Calculated properties

* Co$_{3}$Ru$_{2}$Nb (space group P3m1, no. 156): MACE-MPA-0 (machine-learned potential) shear modulus (Hill average) 73.02 GPa, Young's modulus (Hill average) 195.8 GPa, elastic constant C11 329.8 GPa, elastic constant C12 174.3 GPa, elastic constant C13 127.5 GPa, elastic constant C33 325.6 GPa